Calculated properties

Within r²SCAN+rVV10, BiSbTe3 (R3m, no. 160) is found to have a calculated widest gap near the Fermi level of 0.227 eV and a calculated gap between filled and empty levels of 0.227 eV.

A nanosheet of boron nitride (P-6m2, no. 187) (5 ML) was studied in r²SCAN+rVV10, where its mean distance to the nearest neighbour equals 1.444 Å, its height between the outermost atoms equals 13.07 Å and its mean spacing of the layers equals 3.266 Å.